Q: What does GGA-PBEsol give for chalcopyrite magnesium silicon phosphide (I-42d, No. 122) ([100], [001] shear strain component = +2.25%)?
A: The total energy per atom referenced to zero strain is 1.624 meV per atom and the σ_shear is 1.117 GPa.

Task: estimate the Stillinger-Weber (force field) result for Cd4SSeTe2 (P-42m, No. 111) ([001], [100] shear strain component = +6.75%).
Answer: total energy per atom referenced to zero strain 12.97 meV per atom and σ_shear 2.053 GPa

Q: What does r2SCAN meta-GGA give for LaYMo2N6 (Pm) (+2.4% uniaxial strain along [001])?
A: The total energy per atom referenced to zero strain is 3.037 meV per atom and the uniaxial normal stress (compression negative) is 2.506 GPa.

Q: What does GGA-PBEsol give for tungsten molybdenum oxide (WMoO6) (R3m, No. 160) (under uniaxial strain of +2% in the [0001] direction)?
A: The total energy per atom referenced to zero strain is 2.519 meV per atom and the uniaxial normal stress (compression negative) is 2.894 GPa.

Q: What does rVV10 give for HSbS2 (C2/m, No. 12) ((010) in-plane biaxial strain of +2.4%)?
A: The total energy per atom referenced to zero strain is 2.989 meV per atom and the mean biaxial stress (tension positive) is 0.848 GPa.

Q: What does DFT-LDA give for scandium indium tungsten nitride (ScInW2N6) (Pm, No. 6) ((100) in-plane biaxial strain of -1%)?
A: The total energy per atom referenced to zero strain is 1.965 meV per atom and the mean biaxial stress (tension positive) is -2.109 GPa.

Q: What does AM05 give for Sr2CuInO3S (P4/nmm, No. 129) ((001) in-plane biaxial strain of +1.6%)?
A: The total energy per atom referenced to zero strain is 4.114 meV per atom and the mean biaxial stress (tension positive) is 2.641 GPa.

Task: estimate the GGA-PBEsol result for LiGaSeS (I212121, No. 24) ((001) in-plane biaxial strain of -1.5%).
Answer: total energy per atom referenced to zero strain 1.257 meV per atom and mean biaxial stress (tension positive) -0.646 GPa

Q: What does PET-OMAD-S (machine-learned potential) give for Sb4AlNAs4 (I-4) (+0.5% uniaxial strain along [110]) (remark: doubtful: the cells may differ in a second way, such as a distortion that only some of them made, so their differences needn't come from the stated change)?
A: The total energy per atom referenced to zero strain is -0.085 meV per atom and the uniaxial normal stress (compression negative) is 0.021 GPa.

Q: What does GGA-PBEsol give for Al6PAs2Sb3 (P3m1, No. 156) (under biaxial strain of +1.5% in the (0001) plane, other dimensions fixed)?
A: The total energy per atom referenced to zero strain is 5.134 meV per atom and the mean biaxial stress (tension positive) is 2.123 GPa.

Q: What does rev-vdW-DF2 give for platinum disulfide (R-3m, No. 166) (under biaxial strain of -3.6% in the (0001) plane, other dimensions fixed)?
A: The total energy per atom referenced to zero strain is 40.44 meV per atom and the mean biaxial stress (tension positive) is -9.711 GPa.

Task: estimate the GGA-PBEsol result for calcium magnesium phosphide (CaMg5P4) (P-3m1, No. 164) ((0001) in-plane biaxial strain of +0.8%).
Answer: total energy per atom referenced to zero strain 1.160 meV per atom and mean biaxial stress (tension positive) 1.136 GPa